First-principles data

PET-OMAD-S (machine-learned potential) gives the Li-Hf-Zn compound Li2HfZn3 in P4/mmm a stiffness matrix element C44 of 56.23 GPa and a ν (Hill average) of 0.271.
SevenNet-l3i5+D3(BJ) (machine-learned potential) gives HfPtO4 (hafnium platinum oxide) in I41md a stiffness matrix element C44 of 70.67 GPa, a ν (Hill average) of 0.369, an aggregate compressional wave velocity VP of 5.572 km/s, a transverse wave speed cT in a polycrystalline solid of 2.539 km/s and an elastic Debye temperature θD of 372.5 K.
PET-OMAD-S (machine-learned potential) predicts that BaMgRh2N2 (barium magnesium rhodium nitride) in P4/mmm has a stiffness matrix element C44 of 18.68 GPa and a ν (Hill average) of 0.315.
MACE-MPA-0 (machine-learned potential) gives Nb2CSb MAX phase in P63/mmc a stiffness matrix element C44 of 90.33 GPa, a ν (Hill average) of 0.323, an aggregate compressional wave velocity VP of 6.027 km/s, a transverse wave speed cT in a polycrystalline solid of 3.080 km/s and an elastic Debye temperature θD of 406.8 K.
PET-OMAD-S (machine-learned potential) gives Ga6N4PAs in P3m1 a stiffness matrix element C44 of 59.88 GPa, a ν (Hill average) of 0.288, a Vickers hardness predicted by an empirical model of 8.980 GPa, an aggregate compressional wave velocity VP of 5.957 km/s, a transverse wave speed cT in a polycrystalline solid of 3.248 km/s and an elastic Debye temperature θD of 444.9 K.
PET-MAD-S 1.6 (machine-learned potential) predicts that Cd5S2Se2Te in R3m has a stiffness matrix element C44 of 31.13 GPa, a ν (Hill average) of 0.314, an aggregate compressional wave velocity VP of 3.962 km/s, a transverse wave speed cT in a polycrystalline solid of 2.065 km/s and an elastic Debye temperature θD of 242.8 K.
DFT-PBEsol gives the Li-Zr-Ir-Sn compound LiZrIrSn in F-43m a stiffness matrix element C44 of 105.5 GPa, a ν (Hill average) of 0.279, an aggregate compressional wave velocity VP of 5.002 km/s, a transverse wave speed cT in a polycrystalline solid of 2.771 km/s and an elastic Debye temperature θD of 361.0 K.
SevenNet-l3i5 (machine-learned potential) predicts that the Rh-Ir-Al compound RhIr2Al4 in R-3m has a stiffness matrix element C44 of 34.13 GPa, a ν (Hill average) of 0.377, an aggregate compressional wave velocity VP of 5.021 km/s, a transverse wave speed cT in a polycrystalline solid of 2.234 km/s and an elastic Debye temperature θD of 303.4 K.
MACE-MPA-0 (machine-learned potential) gives MoNb4CN4 in P3m1 a stiffness matrix element C44 of 96.36 GPa, a ν (Hill average) of 0.335, an aggregate compressional wave velocity VP of 8.166 km/s, a transverse wave speed cT in a polycrystalline solid of 4.069 km/s and an elastic Debye temperature θD of 613.3 K.
PET-OMat-S (machine-learned potential) gives KCu2As2 (potassium copper arsenide) in I4/mmm a stiffness matrix element C44 of 21.95 GPa, a ν (Hill average) of 0.302, an aggregate compressional wave velocity VP of 4.093 km/s, a transverse wave speed cT in a polycrystalline solid of 2.180 km/s and an elastic Debye temperature θD of 270.7 K.
DFT-PBEsol predicts that HfVCN in P-6m2 has a stiffness matrix element C44 of 130.6 GPa, a ν (Hill average) of 0.261, an aggregate compressional wave velocity VP of 6.904 km/s, a transverse wave speed cT in a polycrystalline solid of 3.925 km/s and an elastic Debye temperature θD of 600.2 K.
MACE-MPA-0 (machine-learned potential) gives Sc2ZnSi2 (scandium zinc silicide) in P4/mbm a stiffness matrix element C44 of 82.47 GPa, a ν (Hill average) of 0.217, an aggregate compressional wave velocity VP of 6.441 km/s, a transverse wave speed cT in a polycrystalline solid of 3.874 km/s and an elastic Debye temperature θD of 493.0 K.
PET-MAD-S 1.6 (machine-learned potential) predicts that Nb4AuZnC2 (niobium gold zinc carbide) in P-6m2 has a stiffness matrix element C44 of 74.23 GPa, a ν (Hill average) of 0.325, an aggregate compressional wave velocity VP of 5.235 km/s, a transverse wave speed cT in a polycrystalline solid of 2.663 km/s and an elastic Debye temperature θD of 363.4 K.
DFT-PBEsol predicts that SnGeSi4 in P3m1 has a stiffness matrix element C44 of 43.43 GPa, a ν (Hill average) of 0.243, a Vickers hardness predicted by an empirical model of 7.044 GPa, an aggregate compressional wave velocity VP of 6.085 km/s, a transverse wave speed cT in a polycrystalline solid of 3.545 km/s and an elastic Debye temperature θD of 413.8 K.
PET-MAD-S 1.6 (machine-learned potential) gives Ta2MoGa in P4/mmm a stiffness matrix element C44 of 61.55 GPa, a ν (Hill average) of 0.327, an aggregate compressional wave velocity VP of 4.358 km/s, a transverse wave speed cT in a polycrystalline solid of 2.210 km/s and an elastic Debye temperature θD of 289.8 K.
PET-OMAD-S (machine-learned potential) gives Sr2AsBr in R-3m a stiffness matrix element C44 of 17.28 GPa, a ν (Hill average) of 0.240, an aggregate compressional wave velocity VP of 3.485 km/s, a transverse wave speed cT in a polycrystalline solid of 2.039 km/s and an elastic Debye temperature θD of 212.2 K.